Simulation summary

* beta-Si3N4 [P63/m], Si–Mg complex (Si_{N}–Mg_{Si}), charge -1, C1 symmetry, local vibrational mode: the 2nd highest of 6, mostly of atoms other than the defect's Mg: DFT (r2SCAN) (remark: the structure may be metastable in r2SCAN) harmonic vibrational frequency 1224 cm-1, harmonic wavenumber after ¹⁴N → ¹⁵N isotope substitution at an N site 1.92 Å from the defect Mg atom 1202 cm-1
* clean (0001) face of Al2O3 in the alpha phase, C atom (bonded to 2 C and 2 Co) of intact adsorbed dicobalt hexacarbonyl tert-butylacetylene, 0.73 nm⁻² coverage: r2SCAN ΔSCF on r2SCAN+rVV10 geometries (remark: not checked against measurements; a bond of the surface opens) core-level C 1s binding-energy shift (relative to C bonded to 2 C and 2 Co in gaseous CCTBA) -0.17 eV, initial-state part of the C 1s shift (relative to C bonded to 2 C and 2 Co in gaseous CCTBA) 0.79 eV, final-state (screening) part of the C 1s shift (relative to C bonded to 2 C and 2 Co in gaseous CCTBA) -0.96 eV
* solute Zr at the Σ9 (111)/(-1-15) asymmetric grain boundary ([1-10] tilt axis) in fcc copper, one solute per 1.00 nm² of boundary area: RPBE (remark: the same calculation in r2SCAN missed its lab check) segregation energy at the most stable site, relative to a substitutional site in bulk Cu (negative = favorable segregation) -0.66 eV
* InGaZnO4 [P2/m], Al on Ga's site next to a vacancy of Ga, with its cations ordered, net spin 1 μB at charge 0 and 0 μB at charge -1: DD-r2SCAN + one-dimensional multiphonon theory with HSE06 coupling (remark: one charge is never the lowest (negative U); from an extrapolated curve; other routes probably dominate; such values missed their lab check badly, and real capture can be far faster) direct non-radiative multiphonon capture cross-section for holes at room temperature, defect initially in charge state -1 4.6e-17 cm²
* clean (10-10)-oriented GaN surface, surface N atom (bonded to 3 Ga, and to B of the adsorbate; level with the adsorbate-free surface's top heavy atom) beside reacted B2H6 (rearranged), 1.01 nm⁻² coverage: PBEsol ΔSCF on r2SCAN+rVV10 geometries (remark: its lab check passed, but had no case like this; other products may be lower) N 1s binding energy (referenced to the vacuum level of the adsorbate-free surface, calibrated to one measured line) 402.34 eV, XPS chemical shift of N 1s from the substrate component 0.26 eV
* aniline adsorbed on fluorinated bixbyite In2O3(111), with 10.1 F per nm², undissociated, 0.56 molecules/nm²: r2SCAN+rVV10 (remark: one of several forms of this termination; a bond of the surface opens) net charge of the adsorbed species by Bader partitioning 0.20 e, E_vac(after adsorption) − E_vac(before adsorption) -0.51 eV
* one Cl atom on unsupported pristine single-layer graphene: r2SCAN+rVV10 (remark: r2SCAN+rVV10 missed the one such barrier measured; bonds of the sheet break open; the atom probably desorbs more easily than it passes) energy barrier for passing through the sheet from the landing site 13.69 eV
* amorphous phase of In-Ga-Zn-O with 4:1:1 cation stoichiometry, O atom (bonded to 3 In; 3.11 Å from the defect) at an O vacancy holding one H (charge +1; as H on metal; the missing O was bonded to 4 In; nearest metals In at 2.1 Å, In at 2.2 Å, In at 2.3 Å, In at 2.8 Å and In at 3.8 Å): DFT (r2SCAN) (remark: such values missed their lab check; a learned potential made the glass) ¹⁷O quadrupolar coupling constant C_Q 4.49 MHz, EFG asymmetry parameter η 0.73
* H interstitial in amorphous In-Ge-O (In:Ge = 5:1), defect charge -1, In–H bond of 1.71 Å, H to nearest O 2.30 Å: DFT (r2SCAN) (remark: a learned potential made the glass; this method's wavenumbers just missed their lab check) largest harmonic wavenumber of the hydrogen vibrations 1833 cm-1, Bader charge of the hydrogen atom -0.32 e
* interstitial O in amorphous In-Ga-Zn oxide (In:Ga:Zn = 1:3:2), at a site where it rests at charge 0 as a peroxide ion, with O bonded to Ga at 1.92 Å, Zn at 2.12 Å, and O bonded to Ga at 1.89 Å, Zn at 2.00 Å, Fermi level at the conduction band minimum, against ½O2: HSE06 (relaxed in HSE06) (remark: a learned potential made the glass; not checked against measurements, and a related check on crystals missed; one site in one model; includes a lasting rearrangement of the glass) defect formation energy E^f[X^q] for q = -2 -1.36 eV
* SiI3N(CH3)2(a) → SiI2N(CH3)2(a) + I(a) on the Si-terminated (110) face of Mo5Si3: RPBE//rev-vdW-DF2 (remark: no saddle was found on the path; the reactant is unbound in this method, so this means little) maximum energy along the proposed reaction path, relative to the adsorbed reactant 0.05 eV
* amorphous In-Zn oxide (In:Zn = 1:1), O atom (bonded to 2 In and 2 Zn; 3.74 Å from the defect) at an O vacancy with one H 2.3 Å away (charge -1; as H on metal; the missing O was bonded to 1 In and 3 Zn; the metals nearest to the vacant site are In at 1.5 Å, Zn at 1.7 Å, Zn at 1.9 Å, Zn at 2.4 Å and Zn at 3.4 Å): HSE06 on r2SCAN geometries (remark: such values missed their lab check; a learned potential made the glass; it may ionize in a larger cell; metals trap two of the electrons, and in HSE06 such forms are almost never as stable as charge +1) ¹⁷O quadrupolar coupling constant C_Q 3.73 MHz
* Si2N2O [Cmc21], sinoite, axes with c < b < a, shearing (001) in [010], with the rest of the stress tensor relaxed: RPBE τ_true at shear strain γ = 21% 21.2 GPa, τ_true at shear strain γ = 21.9% 21.4 GPa, τ_true at shear strain γ = 22.8% 21.3 GPa, τ_true at shear strain γ = 23.6% 20.8 GPa, τ_true at shear strain γ = 24.5% 5.83 GPa
* (101)-oriented alpha-cristobalite SiO2 with 4.9 Q3 Si-OH surface sites per nm², band of the C-C stretch of CH3 bonded to C (mixed with the rock of CH3 bonded to C; the higher in wavenumber of 2 such; 2 modes per cell) at the reacting site after the step O-H* + Hf(OEt)4 → O-Hf(OEt)3* + EtOH, lateral cell size 1.6 nm²: DFT (PBEsol) (remark: not checked against measurements; the product may have lower forms) absolute IR intensity A per cell (E-field perpendicular to the surface) 0.1 km/mol
* hydroxylated monoclinic HfO2(-111) with 2.3 terminal OH and 2.3 bridging OH per nm², after 3.1 exchanges per nm² of OH for Cl, one impact of a neutral 25 eV Ar atom, at normal incidence, lateral offsets 0.33 Å from Hf (1.4 Å down from the top) and 1.66 Å from O (0.9 Å down from the top), surface at 0 K, at F_max on the projectile: r2SCAN+rVV10 on r2SCAN geometries (remark: not checked against measurements; one trajectory, not a mean) relative potential energy (reference: substrate at rest, projectile far from the surface) 20.37 eV
* clean β-Ga2O3(010) slab, N atom (in C6H16NSi; bonded to 2 C and Si, and to Ga of the surface) of reacted SiH3(NiPr2) (split into C6H16NSi (on Ga and O) and H (on Ga)), 0.73 nm⁻² coverage: r2SCAN+rVV10 (remark: the surface is metastable, as it has a lower form; other products may be lower) smallest bond length d(N–C) 1.51 angstrom, longest N-C bond distance 1.52 angstrom, r(N-Si) 2.07 angstrom, r(N_ads–Ga_surf) 2.00 angstrom, z coordinate relative to the highest non-hydrogen atom of the slab without adsorbate 1.8 angstrom
* the reaction Ru(Me-amd)2(CO)2* → Ru(Me-amd)(CO)2* + Me-amd* on Ru(10-15) precovered with 10.6 B per nm², 1.69 nm² cell, Me-amd: N,N'-dimethylacetamidinate: harmonic transition-state theory on RPBE//rev-vdW-DF2 (remark: the surface itself rearranges; the search may have missed a lower arrangement of the layer; only an estimate, as no saddle converged; may be too fast, as any rise to the separated fragments isn't counted) log10 of the reaction probability per gas-surface collision at 300 °C -3.9
* SiH(CH3)(OH)2 + H2O → SiH(OH)3 + CH4 (gas-phase protonolysis): transition-state theory with Eckart tunneling on PBE0-D3(BJ)//ωB97X-D3(BJ) (remark: the same calculation in ωB97M-V missed its lab check on rates) decadic logarithm of the reaction rate constant in cm³ per molecule per second at 100 °C in the high-pressure limit -34.6, decadic logarithm of the reaction rate constant in cm³ per molecule per second at 200 °C in the high-pressure limit -30.5, decadic logarithm of the reaction rate constant in cm³ per molecule per second at 300 °C in the high-pressure limit -27.8, decadic logarithm of the reaction rate constant in cm³ per molecule per second at 400 °C in the high-pressure limit -25.8
* MoS2 (molybdenum sulfide), lattice S atom given an initial recoil energy, 2H stacking, PKA with 3 bonded Mo, 150-atom cell, 0 K, lattice from r2SCAN+rVV10, launched along [0.8 -1 0.2 -0.14] (60° from a bonded neighbour), path 1.4 Å from the S atom 2.8 Å in front, one trajectory with 13.1 eV recoil energy: r2SCAN molecular dynamics recoil atom displacement after 39.86 fs 2.64 angstrom, recoil atom displacement after 58.88 fs 3.49 angstrom, recoil atom displacement after 89.54 fs 4.10 angstrom, recoil atom displacement after 132.98 fs 4.46 angstrom, recoil atom displacement after 198.81 fs 5.80 angstrom, recoil atom displacement after 294.36 fs 5.32 angstrom
* amorphous In-Zn oxide (In:Zn = 5:1), Zn atom (bonded to 4 O at 1.92 to 2.07 Å), defect-free, quenched sample 6: HSE06 on r2SCAN geometries (remark: such values missed their lab check; a learned potential made the glass) C_Q(⁶⁷Zn) -23.6 MHz
* cyclo[CCCH2CHCHCHCHCH] adsorbed on Al/Cu-terminated θ-CuAl2(101): rev-vdW-DF2 d(C_ads–Al_surf), shortest 2.02 angstrom, d(C_ads–Cu_surf), shortest 2.15 angstrom, longest C-C bond length in the adsorbate 1.54 angstrom
* gaseous SeHMe, name: hydrido(methyl)selenium: ωB97M-V//ωB97X-D3(BJ) (remark: the ion is at best metastable) weight of Se-centered 4p orbitals in the fragmented anion's excess-electron orbital 92 %, weight of C-centered 2p orbitals in the fragmented anion's excess-electron orbital 6 %, ⟨r²⟩^(1/2) of the extra electron's orbital in the dissociated anion 1.8 angstrom
* initially bare Si(100), with buckled dimers (p(2×2)), after adsorbing 10.2 N per nm², 1.18 nm² cell: RPBE//r2SCAN+rVV10 (remark: a rebuilt layer, which a real surface needn't reach; r2SCAN+rVV10 missed its lab check on level shifts) vacuum-level shift ΔE_vac from the unmodified surface, with the slab-interior potential as reference 0.11 eV
* Al2O3 on InGa3Zn2O8 (both amorphous), Al atom (bonded to 5 O at 1.79 to 2.12 Å; bonded to the added O; 2.7 Å into the amorphous Al2O3 from the interface) at interstitial O (charge 0; 2.9 Å into the amorphous Al2O3 from the interface) in a stack: PBEsol ΔSCF on HSE06 geometries (remark: atoms' shifts narrowly missed their lab check; one small model of the interface; includes a wider rearrangement of the stack; the frozen core made Al's shifts 12% off in test molecules) Al 2p chemical shift relative to the same atom in the absence of the defect -0.10 eV, initial-state term of ΔEB(Al 2p) relative to the same atom in the defect-free model -0.03 eV, final-state component of the Al 2p CLS vs. the same atom in the defect-free cell -0.07 eV
* gas-phase dissociative electron attachment e⁻ + Se(NEtMe)2 → Se(NEtMe) + NEtMe⁻: B2GP-PLYP-D3(BJ)//ωB97X-D3(BJ) (remark: not checked against measurements) thermochemical onset at 0 K 1.17 eV
* AlN (aluminum nitride), Hf–Hf complex (Hf_{Al}–Hf_{Al}), charge -1, spin 1/2, about Cs symmetry, nucleus: Al with 4 N at 1.80 to 1.90 Å, 3.2 Å from the atom with the most spin, mean of 2 alike: r2SCAN on HSE06 geometries (remark: the isotropic part lacks core polarization) ²⁷Al isotropic hyperfine coupling constant 18.1 MHz, b(²⁷Al) = (A∥ − A_iso)/2 1.30 MHz
* interstitial Nb in amorphous Ta40W35Si25, initial guess: largest voids, structure relaxed, mean across sites: RPBE on r2SCAN geometries (remark: not checked against measurements; a learned potential made the glass; the glass settled further at some sites) solution energy relative to bulk Nb 1.21 eV
* reaction SiH4* + F* → SiH3* + HF* on Rh(111) precovered with 11.9 F per nm², simulation cell of 1.01 nm² in the surface plane: rev-vdW-DF2 (remark: not checked against measurements; it may split as it lands; an adsorbed state may be short-lived) ΔE_rxn (species adsorbed separately) -1.75 eV
* (-111)-oriented monoclinic ZrO2 after surface hydroxylation (4.5 × 10¹⁴ OH/cm² in bridging sites), C atom (bonded to H, O and C, and to O of the surface) of intact adsorbed benzaldehyde, 0.75 nm⁻² coverage: r2SCAN ΔSCF on r2SCAN+rVV10 geometries (remark: not checked against measurements; a bond of the surface opens) core-level C 1s binding-energy shift (relative to C bonded to H, O and C in gaseous benzaldehyde) -0.46 eV, initial-state part of the C 1s shift (relative to C bonded to H, O and C in gaseous benzaldehyde) 0.82 eV, final-state (screening) part of the C 1s shift (relative to C bonded to H, O and C in gaseous benzaldehyde) -1.28 eV
* amorphous phase of In-Ga-Zn-O with 5:1:3 cation stoichiometry, O atom (bonded to 4 In; 2.69 Å from the defect) at an O vacancy holding one H (charge +1; as H on metal; the missing O was bonded to 4 In; nearest metals In at 2.0 Å, In at 2.0 Å, In at 2.3 Å, In at 3.6 Å and In at 3.6 Å): HSE06 on r2SCAN geometries (remark: such values missed their lab check; a learned potential made the glass) ¹⁷O quadrupolar coupling constant C_Q -2.74 MHz
* amorphous InGaO_x (In/Ga = 1/5), Ga atom (neighbours O at 1.82, 1.87, 1.88 and 1.89 Å; nearest metal Ga at 2.89 Å; 6.57 Å from the defect) at an O vacancy holding one H (charge 0; as H on metal; the missing O was bonded to 1 In and 2 Ga; nearest metals Ga at 1.8 Å, Ga at 2.2 Å, In at 2.2 Å, Ga at 2.9 Å and Ga at 3.3 Å): HSE06 on r2SCAN geometries (remark: not checked against measurements; a learned potential made the glass; it may ionize in a larger cell; this method's Ga and In couplings were 30 to 70% too small in two measured radicals; the isotropic part lacks core polarization; this form is never the stable one in HSE06) ⁶⁹Ga isotropic HFC constant 111 MHz, ⁶⁹Ga principal hyperfine coupling (smallest in magnitude) 108 MHz, principal value of A(⁶⁹Ga) with the second-largest magnitude 108 MHz, ⁶⁹Ga hyperfine tensor eigenvalue of greatest magnitude 116 MHz
* intermediate in the aqueous oxidation of the Si-Si bond of SiHF2-SiH3 (a cluster model of silicon) by H2O2 with NH3, 3 further explicit waters, etchant at 1 mol/L, its parts already together, multistep oxidation; at this point: adduct: ωB97M-V/SMD//B3LYP-D4 Si-Si WBO (bond to leaving group) 0.88, net atomic charge of the silicon centre from intrinsic atomic orbitals 1.32 e, leaving Si atom charge (IAO) 0.28 e, WBI(Si–O, new bond) 0.53